First-principles data

| compound | system | method | remark | quadrupole coupling C_Q of ⁷¹Ga [MHz] | field-gradient asymmetry η |
|---|---|---|---|---|---|
| a-InGaZnO4 (cooling rate 270 K/ps) | Ga atom (neighbours O at 1.82, 1.84, 1.86, 2.02 and 2.24 Å; nearest metal Zn at 2.99 Å; 2.67 Å from the defect) at interstitial H (charge +1; as a hydroxyl; nearest metals Zn at 2.6 Å, Ga at 2.7 Å, In at 2.7 Å, Zn at 2.7 Å and Zn at 2.8 Å) | LAK on r2SCAN geometries | such values missed their lab check; a learned potential made the glass | -28.6 | 0.73 |